HSE gives an N-Ga2Al dangling bond near the polar Al<sub>0.25</sub>Ga<sub>0.75</sub>N/Si<sub>3</sub>N<sub>4</sub> interfaces (interface 2: N-face Al<sub>0.25</sub>Ga<sub>0.75</sub>N(000-1)/Si<sub>3</sub>N<sub>4</sub>, depth into Al<sub>0.25</sub>Ga<sub>0.75</sub>N: 1.1 Å, Fermi level: Al<sub>0.25</sub>Ga<sub>0.75</sub>N VBM, reference: H<sub>2</sub> molecule) (remark: one site in one model; not checked against measurements) a formation energy starting from the H-saturated site, charge state q = 0 of 2.61 eV and a formation energy starting from the H-saturated site, charge state q = -1 of 4.13 eV.
HISS gives a Si dangling bond (three C back bonds) near the interface of SiO<sub>2</sub> with the polar faces of 4H-SiC (0.8 Å into the 4H-SiC from interface 1, the Si face, (0001), of 4H-SiC against SiO2, Fermi level at the VBM of 4H-SiC, against H2 molecules) (remark: one site in one model; not checked against measurements) a formation energy starting from the H-saturated site, charge state q = +1 of -0.55 eV, a formation energy starting from the H-saturated site, charge state q = 0 of 1.45 eV and a formation energy starting from the H-saturated site, charge state q = -1 of 4.99 eV.
r²SCAN gives Si dangling bond with two Si and one O back bonds near the Si(001)/Al<sub>2</sub>O<sub>3</sub> interface (0.6 Å into the Si from interface 2, the lower (001) face of Si against Al2O3, Fermi level at the VBM of Si, against H2 molecules) (remark: one site in one model; not checked against measurements) a formation energy starting from the H-saturated site, charge state q = +1 of 1.14 eV, a formation energy starting from the H-saturated site, charge state q = 0 of 1.14 eV and a formation energy starting from the H-saturated site, charge state q = -1 of 1.42 eV.
HSE predicts that Si_2O≡Si dangling bond near the interface in Si(001)/SiO<sub>2</sub>/ZrO<sub>2</sub> (0.5 Å into the Si from interface 4, the lower (001) face of Si against SiO2, Fermi level at the VBM of Si, against H2 molecules) (remark: one site in one model; not checked against measurements) has a formation energy starting from the H-saturated site, charge state q = +1 of 1.12 eV, a formation energy starting from the H-saturated site, charge state q = 0 of 1.37 eV and a formation energy starting from the H-saturated site, charge state q = -1 of 2.47 eV.
HISS predicts that an N DB with three Ga back bonds near the Si<sub>3</sub>N<sub>4</sub>/GaN interfaces on the polar faces (interface 2: N-face GaN(000-1)/Si<sub>3</sub>N<sub>4</sub>, depth into GaN: 1.0 Å, Fermi level: GaN VBM, reference: H<sub>2</sub> molecule) (remark: one site in one model; not checked against measurements) has a formation energy starting from the H-saturated site, charge state q = 0 of 2.62 eV and a formation energy starting from the H-saturated site, charge state q = -1 of 4.38 eV.
HSE predicts that a Si dangling bond (backed by three Si) near the interface of HfO2/SiO2 on Si(001) (model 2) (0.6 Å into the Si from interface 4, the lower (001) face of Si against SiO2, Fermi level at the VBM of Si, against H2 molecules) (remark: one site in one model; not checked against measurements) has a formation energy starting from the H-saturated site, charge state q = +1 of 1.27 eV, a formation energy starting from the H-saturated site, charge state q = 0 of 1.16 eV and a formation energy starting from the H-saturated site, charge state q = -1 of 1.99 eV.
HSE gives a near-interface Ga dangling bond with three N back-bonds at SiO<sub>2</sub> on both polar faces of GaN (interface 1: Ga-face GaN(0001)/SiO<sub>2</sub>, depth into GaN: 0.7 Å, Fermi level: GaN VBM, reference: H<sub>2</sub> molecule) (remark: one site in one model; not checked against measurements) a formation energy starting from the H-saturated site, charge state q = +1 of -1.93 eV, a formation energy starting from the H-saturated site, charge state q = 0 of 1.07 eV and a formation energy starting from the H-saturated site, charge state q = -1 of 4.83 eV.
HSE gives Si-O• near SiO<sub>2</sub>/Si(001) (model 2) (d = 3.8 Å into a-SiO<sub>2</sub> from interface 2, E<sub>F</sub> − E<sub>V</sub>(Si) = 0, H<sub>2</sub>-molecule chemical potential) (remark: one site in one model; not checked against measurements) a formation energy starting from the H-saturated site, charge state q = 0 of 3.16 eV.
r²SCAN predicts that an N dangling bond (backed by two Si) near the interface of SiO2 on Si3N4 (6.0 Å into the amorphous Si3N4 from interface 2, Fermi level at the VBM of amorphous Si3N4, against H2 molecules) (remark: one site in one model; not checked against measurements) has a formation energy starting from the H-saturated site, charge state q = +1 of 3.16 eV, a formation energy starting from the H-saturated site, charge state q = 0 of 2.49 eV and a formation energy starting from the H-saturated site, charge state q = -1 of 3.30 eV.
HSE gives a Si3≡Si• dangling bond near the HfO<sub>2</sub>/Si(001) interface (0.6 Å into the Si from interface 1, the upper (001) face of Si against HfO2, Fermi level at the VBM of Si, against H2 molecules) (remark: one site in one model; not checked against measurements) a formation energy starting from the H-saturated site, charge state q = 0 of 1.02 eV and a formation energy starting from the H-saturated site, charge state q = -1 of 1.88 eV.
HISS predicts that an O3≡Ge• dangling bond near the GeO<sub>2</sub>/Ge(001) interface (d = 3.6 Å into a-GeO<sub>2</sub> from interface 2, E<sub>F</sub> − E<sub>V</sub>(Ge) = 0, H<sub>2</sub>-molecule chemical potential) (remark: one site in one model; not checked against measurements) has a formation energy starting from the H-saturated site, charge state q = 0 of 1.43 eV and a formation energy starting from the H-saturated site, charge state q = -1 of 2.32 eV.
HSE gives a Si dangling bond (backed by three Si) near the interface of SiO2 on Si0.75Ge0.25(001) strained to Si (0.8 Å into the Si0.75Ge0.25 from interface 2, Fermi level at the VBM of Si0.75Ge0.25, against H2 molecules) (remark: one site in one model; not checked against measurements) a formation energy starting from the H-saturated site, charge state q = +1 of 1.40 eV, a formation energy starting from the H-saturated site, charge state q = 0 of 1.09 eV and a formation energy starting from the H-saturated site, charge state q = -1 of 1.77 eV.
r²SCAN predicts that the •Ga≡As3 defect near the HfO<sub>2</sub>/GaAs(110) interface (0.9 Å into the GaAs from interface 2, the lower (110) face of GaAs against HfO2, Fermi level at the VBM of GaAs, against H2 molecules) (remark: one site in one model; not checked against measurements) has a formation energy starting from the H-saturated site, charge state q = +1 of -0.05 eV, a formation energy starting from the H-saturated site, charge state q = 0 of 0.76 eV and a formation energy starting from the H-saturated site, charge state q = -1 of 1.66 eV.
HSE predicts that an N dangling bond (backed by two Si) near the interface of Si<sub>3</sub>N<sub>4</sub> on Si(111) (d = 0.8 Å into a-Si<sub>3</sub>N<sub>4</sub> from interface 1, E<sub>F</sub> − E<sub>V</sub>(Si) = 0, H<sub>2</sub>-molecule chemical potential) (remark: one site in one model; not checked against measurements) has a formation energy starting from the H-saturated site, charge state q = 0 of 2.13 eV and a formation energy starting from the H-saturated site, charge state q = -1 of 2.33 eV.
r²SCAN predicts that the •Ga≡N3 defect near the Al<sub>2</sub>SiO<sub>5</sub>/GaN(0001) interface (interface 1: Ga-face GaN(0001)/Al<sub>2</sub>SiO<sub>5</sub>, depth into GaN: 0.8 Å, Fermi level: GaN VBM, reference: H<sub>2</sub> molecule) (remark: one site in one model; not checked against measurements) has a formation energy starting from the H-saturated site, charge state q = +1 of -1.41 eV, a formation energy starting from the H-saturated site, charge state q = 0 of 0.82 eV and a formation energy starting from the H-saturated site, charge state q = -1 of 3.73 eV.
r²SCAN gives an N dangling bond (backed by three Ga) near the interface of HfO<sub>2</sub> on GaN(0001) (interface 2: N-face GaN(000-1)/HfO<sub>2</sub>, depth into GaN: 1.2 Å, Fermi level: GaN VBM, reference: H<sub>2</sub> molecule) (remark: one site in one model; not checked against measurements) a formation energy starting from the H-saturated site, charge state q = 0 of 2.27 eV and a formation energy starting from the H-saturated site, charge state q = -1 of 2.48 eV.
HISS gives a near-interface As dangling bond in Al<sub>2</sub>O<sub>3</sub>/In<sub>0.5</sub>Ga<sub>0.5</sub>As(110) with two As-Ga back bonds and one As-In back bond (1.0 Å into the In0.5Ga0.5As from interface 2, the lower (110) face of In0.5Ga0.5As against Al2O3, Fermi level at the VBM of In0.5Ga0.5As, against H2 molecules) (remark: one site in one model; not checked against measurements) a formation energy starting from the H-saturated site, charge state q = 0 of 0.28 eV and a formation energy starting from the H-saturated site, charge state q = -1 of 0.29 eV.
r2SCAN+rVV10 predicts that a dangling bond on an O atom bonded to three Hf, near the interface between amorphous HfO<sub>2</sub> and 1L MoS<sub>2</sub> (1.5 Å into the amorphous HfO2 from interface 2, Fermi level at the VBM of monolayer MoS2, against H2 molecules) (remark: one site in one model; the defect moves or rebonds away from this site; not checked against measurements) has a formation energy starting from the H-saturated site, charge state q = +1 of 2.26 eV.
HSE gives a C DB backed by three Si atoms near the 4H-SiC(0001)/Al<sub>2</sub>O<sub>3</sub> interface (1.1 Å into the 4H-SiC from interface 2, the C face, (000-1), of 4H-SiC against Al2O3, Fermi level at the VBM of 4H-SiC, against H2 molecules) (remark: one site in one model; not checked against measurements) a formation energy starting from the H-saturated site, charge state q = +1 of 2.06 eV, a formation energy starting from the H-saturated site, charge state q = 0 of 1.95 eV and a formation energy starting from the H-saturated site, charge state q = -1 of 3.21 eV.
r²SCAN gives a Si dangling bond (backed by two Si and one Ge) near the interface of HfO2/SiO2 on Si0.5Ge0.5(001) strained to Si (0.6 Å into the Si0.5Ge0.5 from interface 1, the upper (001) face of Si0.5Ge0.5 against SiO2, Fermi level at the VBM of Si0.5Ge0.5, against H2 molecules) (remark: one site in one model; not checked against measurements) a formation energy starting from the H-saturated site, charge state q = +1 of 1.49 eV, a formation energy starting from the H-saturated site, charge state q = 0 of 1.13 eV and a formation energy starting from the H-saturated site, charge state q = -1 of 1.23 eV.
r2SCAN+rVV10 gives an O dangling bond on an O with a single Al neighbor near the interface of amorphous Al<sub>2</sub>O<sub>3</sub> on single-layer WSe<sub>2</sub> (1.2 Å into the amorphous Al2O3 from interface 2, Fermi level at the VBM of monolayer WSe2, against H2 molecules) (remark: one site in one model; not converged with the cell's size; not checked against measurements) a formation energy starting from the H-saturated site, charge state q = +1 of 4.01 eV.
HISS gives a Ga DB (As_2O back-bonded) near Al<sub>2</sub>O<sub>3</sub>/GaAs(001) with Ga termination (0.7 Å into the GaAs from interface 1, the upper cation-terminated (001) face of GaAs against Al2O3, Fermi level at the VBM of GaAs, against H2 molecules) (remark: one site in one model; not checked against measurements) a formation energy starting from the H-saturated site, charge state q = +1 of -0.43 eV, a formation energy starting from the H-saturated site, charge state q = 0 of 0.97 eV and a formation energy starting from the H-saturated site, charge state q = -1 of 2.23 eV.
HISS gives a Ge DB (Ge_2Si back-bonded) near SiO<sub>2</sub>/relaxed Si<sub>0.25</sub>Ge<sub>0.75</sub>(001) (0.5 Å into the Si0.25Ge0.75 from interface 2, Fermi level at the VBM of Si0.25Ge0.75, against H2 molecules) (remark: one site in one model; not checked against measurements) a formation energy starting from the H-saturated site, charge state q = +1 of 1.53 eV, a formation energy starting from the H-saturated site, charge state q = 0 of 1.09 eV and a formation energy starting from the H-saturated site, charge state q = -1 of 1.39 eV.
HSE predicts that an N DB with three Ga back bonds near the SiO<sub>2</sub>/Al<sub>0.25</sub>Ga<sub>0.75</sub>N interfaces on the polar faces (interface 2: N-face Al<sub>0.25</sub>Ga<sub>0.75</sub>N(000-1)/SiO<sub>2</sub>, depth into Al<sub>0.25</sub>Ga<sub>0.75</sub>N: 1.1 Å, Fermi level: Al<sub>0.25</sub>Ga<sub>0.75</sub>N VBM, reference: H<sub>2</sub> molecule) (remark: one site in one model; not checked against measurements) has a formation energy starting from the H-saturated site, charge state q = 0 of 2.38 eV and a formation energy starting from the H-saturated site, charge state q = -1 of 4.37 eV.
HISS predicts that a Ge dangling bond (backed by three Ge) near the interface of HfO2 on Ge(001) (0.4 Å into the Ge from interface 1, the upper (001) face of Ge against HfO2, Fermi level at the VBM of Ge, against H2 molecules) (remark: one site in one model; a nearby site is lower; a lower state of another sort isn't counted; not checked against measurements) has a formation energy starting from the H-saturated site, charge state q = +1 of 0.73 eV.
r2SCAN+rVV10 gives a dangling bond on an O atom bonded to three Hf, near the interface between amorphous HfO<sub>2</sub> and 1L WS<sub>2</sub> (1.5 Å into the amorphous HfO2 from interface 2, Fermi level at the VBM of monolayer WS2, against H2 molecules) (remark: one site in one model; the defect moves or rebonds away from this site; not checked against measurements) a formation energy starting from the H-saturated site, charge state q = +1 of 2.63 eV.
HISS predicts that a Ge3≡Ge• dangling bond near the Al<sub>2</sub>O<sub>3</sub>/Ge(001) interface (0.5 Å into the Ge from interface 2, the lower (001) face of Ge against Al2O3, Fermi level at the VBM of Ge, against H2 molecules) (remark: one site in one model; not checked against measurements) has a formation energy starting from the H-saturated site, charge state q = +1 of 1.03 eV, a formation energy starting from the H-saturated site, charge state q = 0 of 0.83 eV and a formation energy starting from the H-saturated site, charge state q = -1 of 1.20 eV.
HSE predicts that an In dangling bond (backed by two P and one O) near the interface of Al2O3 on In-terminated InP(001) (0.3 Å into the InP from interface 2, the lower cation-terminated (001) face of InP against Al2O3, Fermi level at the VBM of InP, against H2 molecules) (remark: one site in one model; not checked against measurements) has a formation energy starting from the H-saturated site, charge state q = 0 of 0.39 eV and a formation energy starting from the H-saturated site, charge state q = -1 of 1.96 eV.